Calculated properties

ωB97M-V//ωB97X-D3(BJ) gives an intermediate of the gas-phase ligand exchange RuCl2(CO)3 + AlH3 → RuHCl(CO)3 + AlH2Cl (singlet, with both the old and the new bonds) (remark: not checked against measurements) an enthalpy minus the summed enthalpies of the isolated reactants, all at 298 K of -252.0 kJ/mol.
HSE06 + Boltzmann transport with a constant relaxation time gives Lu2Au2In (P4/mbm) (r2SCAN structure) (remark: the same calculation in r2SCAN missed its lab check on Hall coefficients for a constant mean free path; so anisotropic that a polycrystal's value can lie far from the mean) an initial slope dρ_H/dB of the ordinary Hall resistivity for B ∥ a at 295 K (negative if electron-like) of 1.03 ×10⁻¹⁰ m³/C, an ordinary part of the weak-field Hall coefficient at 295 K for H//c (RH < 0 if electron-like) of -1.91 ×10⁻¹⁰ m³/C and an ordinary RH at 295 K (low-field limit, directional average, negative if electron-like) of 0.052 ×10⁻¹⁰ m³/C.
a collision-limit estimate on CCSD(T)//PBE0-D3(BJ) gives the gas-phase reaction InMe2(vinyl) → InMe2 + vinyl (remark: not checked against measurements) a log10 of an upper bound on the high-pressure rate constant in s⁻¹ at 200 °C of -14.5, a log10 of an upper bound on the high-pressure rate constant in s⁻¹ at 300 °C of -8.6 and a log10 of an upper bound on the high-pressure rate constant in s⁻¹ at 400 °C of -4.5.
DD-PBE0 on HSE06 geometries gives interstitial H in HfZrO4 (Pc) (polar orthorhombic phase, Hf and Zr in alternate (001) planes, charge 0, spin 1/2, about C1 symmetry, nucleus: Zr with 7 O at 2.05 to 2.25 Å, 3.53 Å from the atom with the most spin) (remark: hardly checked against measurements for such a metal; this charge is never the stable one; much of the isotropic part may be the PAW potential's error; the isotropic part is numerically unsure by about 3 MHz; the orbital term is left out, and may be large; the isotropic part lacks core polarization) a ⁹¹Zr Fermi contact term A_iso of -13.2 MHz.